Simulation summary

According to DFT-PBE, the rutile-type silica(001) surface (t_film = 5.4 Å) has a surface energy per unit area of 0.7 J/m². Measurements on SiO2 (phase not stated) find a mean surface energy of 0.2577 J/m² (powder, filler surface in air, sum of dispersion and polar components, gravimetric wetting measurement).
According to DFT-PBE, the (11-20) surface of MgCdZnTe3 (space group P3m1) (6.8 Å film) has a surface energy per unit area of 0.3 J/m².
According to rigid-ion Morse (force field), the magnesium oxide(110) surface (space group Fm3̄m) (t_film = 8.8 Å) has a surface energy per unit area of 2.0 J/m². Experimentally, MgO (Fm-3m) has a surface energy of 1.2 J/m² (single crystal, solid-vapour).
At the DFT-PBEsol level, the Hf₂Zr₂C₃N(112̄0) surface (space group R3̄m) (t_film = 4.9 Å) shows a surface energy per unit area of 3.7 J/m².
At the DFT-PBEsol level, the (100) surface of rutile HfO2 (space group P42/mnm) (4.9 Å film) (remark: doubtful: it includes the strain energy of another functional's geometry) shows a surface energy per unit area of 1.3 J/m².
At the DFT-PBEsol level, the rock-salt calcium telluride(001) surface (space group Fm3̄m) (t_film = 18.9 Å) shows a surface energy per unit area of 0.4 J/m².
At the WC level, the (110) surface of InN (space group F-43m) (7.1 Å film) (remark: doubtful: it includes the strain energy of another functional's geometry) shows a surface energy per unit area of 1.4 J/m².
At the DFT (LDA) level, the (001) surface of TaAs2 (space group C2/m) (20.2 Å film) (remark: doubtful: it includes the strain energy of another functional's geometry) shows a surface energy per unit area of 2.2 J/m².
At the DFT-PBEsol level, the (001) surface of ZnSnO3 (space group C2/m) (5.9 Å film) shows a surface energy per unit area of 0.7 J/m².
According to PET-MAD-S 1.6 (machine-learned potential), the WAlBi(100) surface (space group I4mm) (t_film = 5.3 Å) has a surface energy per unit area of 1.1 J/m².
At the optB86b-vdW level, the (11-20) surface of millerite (NiS) (space group R3m) (14.1 Å film) (remark: doubtful: it includes the strain energy of another functional's geometry) shows a surface energy per unit area of 0.9 J/m².
At the DFT-PBE level, the Li₄CdP₂(112̄0) surface (space group R3̄m) (t_film = 8.7 Å) shows a surface energy per unit area of 0.5 J/m².
At the rev-vdW-DF2 level, the (010) surface of Ag2CuSn (space group P21/m) (9.1 Å film) (remark: doubtful: it includes the strain energy of another functional's geometry) shows a surface energy per unit area of 0.7 J/m².
According to RPBE, the C49 titanium disilicide(100) surface (space group Cmcm) (t_film = 3.5 Å) (remark: doubtful: it includes the strain energy of another functional's geometry) has a surface energy per unit area of 1.9 J/m².
According to DFT-PBE, the AgBiO₂(110) surface (space group Pmc2₁) (t_film = 10.6 Å) has a surface energy per unit area of 0.2 J/m².
According to DFT-r2SCAN, the BAlAsSb(112̄0) surface (space group R3m) (t_film = 5.8 Å) (remark: doubtful: it includes the strain energy of another functional's geometry) has a surface energy per unit area of 0.9 J/m².
At the DFT-PBEsol level, the face-centered cubic cesium(110) surface (t_film = 16.1 Å) shows a surface energy per unit area of 0.1 J/m².
According to DFT-PBE, the (010) surface of Ru2PtNi (space group C2/m) (4.0 Å film) has a surface energy per unit area of 2.4 J/m².
At the DFT-PBE level, the fct iron platinum(110) surface (t_film = 7.6 Å) (remark: doubtful: it includes the strain energy of another functional's geometry) shows a surface energy per unit area of 2.3 J/m².
At the DFT-PBE level, the wurtzite cadmium sulfide(112̄0) surface (space group P6₃mc) (t_film = 8.4 Å) shows a surface energy per unit area of 0.3 J/m².
According to DFT-r2SCAN, the Ti₂SiGe(100) surface (space group C2/m) (t_film = 6.5 Å) (remark: doubtful: it includes the strain energy of another functional's geometry) has a surface energy per unit area of 1.0 J/m².
According to DFT-r2SCAN, the (11-20) surface of wurtzite AlP (space group P63mc) (7.8 Å film) (remark: doubtful: it includes the strain energy of another functional's geometry) has a surface energy per unit area of 0.9 J/m².
At the DFT-PBEsol level, the (110) surface of CrFeNiCu (space group P4mm) (3.4 Å film) shows a surface energy per unit area of 2.5 J/m².
At the PET-OMAD-S (machine-learned potential) level, the (001) surface of Ag (space group Fm-3m) (8.3 Å film) shows a surface energy per unit area of 1.2 J/m². Experimentally, Ag (Fm-3m) has a mean surface energy of 1.14 J/m² (crystal-vapour).